Simulation summary

We ran DFT-r2SCAN on Gd$_3$BiO$_3$(100) surface in C2/m, no. 12 (remark: on (100), next to Gd and O) and found that its ΔE‡_diss(H$_2$*, r²SCAN) is 0.45 eV, its r2SCAN activation energy for H$_2$ dissociation from the gas phase is 0.335 eV, its r2SCAN energy of H$_2$ fragments coadsorbed on neighboring sites is -0.07 eV and its energy of the H$_2$ dissociation transition state with the r2SCAN functional is 0.33 eV. We ran DFT-r2SCAN on NiAuSb4 in P21/c and found that its formation energy from the elements is -0.1 eV atom⁻¹.